First-principles data

MgCd2Hg2S5 in Imm2, (100) surface, 4.1 Å film by PBEsol → surface energy 0.3 J/m²